DFT results

SG4 predicts that V3W (Fm-3m) has a density of states within about 0.4 eV of the Fermi level of 1.370 states/eV per atom.